First-principles data

## W3VSe8 (P-6m2)
r2SCAN+rVV10 results
remark: may be too low, without LO-TO splitting
max. phonon frequency: 361 cm⁻¹